Q: What does ωB97M-V/SMD//B3LYP-D4 give for the third transition state in the aqueous cleavage of the Si-N bond of Si(OSiH3)2(NH2)-NHSiH3 (a cluster model of silicon oxynitride) by HF with H3O⁺ (3 further explicit waters, etchant at 1 mol/L, its parts already together, associative path; at this point: Si-O forms)?
A: The Si-N Wiberg bond order (bond to the leaving group) is 0.49, the partial charge on the central Si from IAO population analysis is 1.89 e, the partial charge on the leaving nitrogen from intrinsic atomic orbital analysis is -0.94 e and the forming-bond Si–O Wiberg index is 0.07.

Task: estimate the ωB97M-V/SMD//B3LYP-D4 result for the first transition state in the aqueous cleavage of the Si-N bond of Si(NHSiH3)F2-NHSiH3 (a cluster model of silicon nitride) by acid hydrolysis with H3O⁺ (3 further explicit waters, etchant at 1 mol/L, associative path; at this point: Si-O forms).
Answer: Si-N Wiberg bond order (bond to the leaving group) 0.61, partial charge on the central Si from IAO population analysis 1.99 e, partial charge on the leaving nitrogen from intrinsic atomic orbital analysis -1.00 e and forming-bond Si–O Wiberg index 0.06

Q: What does ωB97M-V/SMD//B3LYP-D4 give for the first transition state in the aqueous cleavage of the Si-N bond of Si(NH2)3-NHBH2 (a cluster model of SiBN) by HF with H3O⁺ (3 further explicit waters, etchant at 1 mol/L, its parts already together, associative path; at this point: Si-O forms)?
A: The Si-N Wiberg bond order (bond to the leaving group) is 0.79, the partial charge on the central Si from IAO population analysis is 1.81 e, the partial charge on the leaving nitrogen from intrinsic atomic orbital analysis is -0.97 e and the forming-bond Si–O Wiberg index is 0.06.

Q: What does ωB97M-V/SMD//B3LYP-D4 give for the third intermediate in the aqueous cleavage of the Si-N bond of Si(NH2)2-NH in the ring Si(NH2)2NH(SiH2NH) (a cluster model of silicon nitride) by acid hydrolysis with H3O⁺ (3 further explicit waters, etchant at 1 mol/L, associative path; at this point: adduct)?
A: The Si-N Wiberg bond order (bond to the leaving group) is 0.62, the partial charge on the central Si from IAO population analysis is 1.74 e, the partial charge on the leaving nitrogen from intrinsic atomic orbital analysis is -1.18 e and the bond order (Wiberg) of the new Si–O linkage is 0.76.

Task: estimate the ωB97M-V/SMD//B3LYP-D4 result for transition state 1 of the Si(OH)3-N(SiH3)2 + HF2⁻ reaction in water (Si-N cleavage, silicon nitride cluster model) (3 further explicit waters, etchant at 1 mol/L, associative path; at this point: Si-F forms).
Answer: Si-N Wiberg bond order (bond to the leaving group) 0.71, partial charge on the central Si from IAO population analysis 1.85 e, partial charge on the leaving nitrogen from intrinsic atomic orbital analysis -1.33 e and forming-bond Si–F Wiberg index 0.23

Task: estimate the ωB97M-V/SMD//B3LYP-D4 result for the third intermediate in the aqueous cleavage of the Si-N bond of Si(NH2)2F-NH2 (a cluster model of silicon nitride) by F⁻ (3 further explicit waters, etchant at 1 mol/L, associative path; at this point: adduct).
Answer: Si-N Wiberg bond order (bond to the leaving group) 0.38, partial charge on the central Si from IAO population analysis 1.80 e, partial charge on the leaving nitrogen from intrinsic atomic orbital analysis -0.77 e and bond order (Wiberg) of the new Si–O linkage 0.71

Task: estimate the ωB97M-V/SMD//B3LYP-D4 result for the first-formed intermediate en route to Si-N bond rupture when HF attacks Si(NHSiH3)2(OH)-NHSiH3 (a cluster representing silicon nitride) in water (3 further explicit waters, etchant at 1 mol/L, associative path; at this point: adduct).
Answer: Si-N Wiberg bond order (bond to the leaving group) 0.76, partial charge on the central Si from IAO population analysis 1.79 e, partial charge on the leaving nitrogen from intrinsic atomic orbital analysis -1.18 e and bond order (Wiberg) of the new Si–F linkage 0.47

Task: estimate the ωB97M-V/SMD//B3LYP-D4 result for the second transition state of Si-N bond rupture in the wet etching of SiCN by aqueous OH⁻ (cluster model Si(CH3)(NH2)2-NHSiH3) (3 further explicit waters, etchant at 1 mol/L, associative path; at this point: Si-N breaks and H transfer).
Answer: Si-N Wiberg bond order (bond to the leaving group) 0.41, partial charge on the central Si from IAO population analysis 1.65 e and partial charge on the leaving nitrogen from intrinsic atomic orbital analysis -1.05 e

Task: estimate the ωB97M-V/SMD//B3LYP-D4 result for the second transition state in the aqueous cleavage of the Si-N bond of Si(NHSiH3)2(NH2)-NHSiH3 (a cluster model of silicon nitride) by water (3 further explicit waters, in pure water, associative path; at this point: 2 H transfers).
Answer: Si-N Wiberg bond order (bond to the leaving group) 0.50, partial charge on the central Si from IAO population analysis 1.72 e and partial charge on the leaving nitrogen from intrinsic atomic orbital analysis -1.03 e

Task: estimate the ωB97M-V/SMD//B3LYP-D4 result for the third transition state in the aqueous cleavage of the Si-N bond of Si(NH2)2-NH in the ring Si(NH2)2NH(SiH2NH)2 (a cluster model of silicon nitride) by water (3 further explicit waters, in pure water, associative path; at this point: Si-N breaks and H transfer).
Answer: Si-N Wiberg bond order (bond to the leaving group) 0.40, partial charge on the central Si from IAO population analysis 1.73 e and partial charge on the leaving nitrogen from intrinsic atomic orbital analysis -0.95 e

Q: What does ωB97M-V/SMD//B3LYP-D4 give for the first transition state in the aqueous cleavage of the Si-N bond of Si(NHSiH3)2F-NHSiH3 (a cluster model of silicon nitride) by HF with acetic acid (3 further explicit waters, etchant at 1 mol/L, its parts already together, associative path; at this point: Si-F forms)?
A: The Si-N Wiberg bond order (bond to the leaving group) is 0.73, the partial charge on the central Si from IAO population analysis is 1.82 e, the partial charge on the leaving nitrogen from intrinsic atomic orbital analysis is -1.17 e and the forming-bond Si–F Wiberg index is 0.13.

Q: What does ωB97M-V/SMD//B3LYP-D4 give for the initial intermediate in the rupture of the Si-N bond of Si(NH2)3-NHSiH3, a molecular model of silicon nitride, by the OH⁻ anion in water (3 further explicit waters, etchant at 1 mol/L, associative path; at this point: adduct)?
A: The Si-N Wiberg bond order (bond to the leaving group) is 0.70, the partial charge on the central Si from IAO population analysis is 1.70 e, the partial charge on the leaving nitrogen from intrinsic atomic orbital analysis is -1.18 e and the bond order (Wiberg) of the new Si–O linkage is 0.50.

Q: What does ωB97M-V/SMD//B3LYP-D4 give for the first transition state in the aqueous cleavage of the Si-N bond of SiF3-N(SiH3)2 (a cluster model of silicon nitride) by water (helped by H2PO4⁻) (3 further explicit waters, etchant at 1 mol/L, associative path; at this point: Si-O forms and H transfer)?
A: The Si-N Wiberg bond order (bond to the leaving group) is 0.80, the partial charge on the central Si from IAO population analysis is 2.01 e, the partial charge on the leaving nitrogen from intrinsic atomic orbital analysis is -1.35 e and the forming-bond Si–O Wiberg index is 0.19.

Q: What does ωB97M-V/SMD//B3LYP-D4 give for the third intermediate in the aqueous cleavage of the Si-N bond of Si(NH2)3-NHSiH3 (a cluster model of silicon nitride) by OH⁻ with N(CH3)4⁺ (3 further explicit waters, etchant at 1 mol/L, its parts already together, associative path; at this point: adduct)?
A: The Si-N Wiberg bond order (bond to the leaving group) is 0.45, the partial charge on the central Si from IAO population analysis is 1.70 e, the partial charge on the leaving nitrogen from intrinsic atomic orbital analysis is -0.97 e and the bond order (Wiberg) of the new Si–O linkage is 0.70.

Q: What does ωB97M-V/SMD//B3LYP-D4 give for the first intermediate in the aqueous cleavage of the Si-N bond of Si(OH)3-N(SiH3)2 (a cluster model of silicon nitride) by water (helped by ethylenediamine) (3 further explicit waters, etchant at 1 mol/L, associative path; at this point: adduct)?
A: The Si-N Wiberg bond order (bond to the leaving group) is 0.67, the partial charge on the central Si from IAO population analysis is 1.81 e and the partial charge on the leaving nitrogen from intrinsic atomic orbital analysis is -1.32 e.

Q: What does ωB97M-V/SMD//B3LYP-D4 give for the fourth intermediate in the aqueous cleavage of the Si-N bond of Si(NH2)2F-NH2 (a cluster model of silicon nitride) by OH⁻ (3 further explicit waters, etchant at 1 mol/L, associative path; at this point: adduct)?
A: The Si-N Wiberg bond order (bond to the leaving group) is 0.31, the partial charge on the central Si from IAO population analysis is 1.78 e, the partial charge on the leaving nitrogen from intrinsic atomic orbital analysis is -0.78 e and the bond order (Wiberg) of the new Si–O linkage is 0.88.